Calculations on FeMn₂Si [F4̄3m] with PET-OMat-S (machine-learned potential) (remark: not the ground state) yield a longitudinal sound speed in the polycrystalline material of 7.426 km s⁻¹, a transverse wave speed cT in a polycrystalline solid of 4.298 km s⁻¹ and an elastic Debye temperature θD of 638.9 K.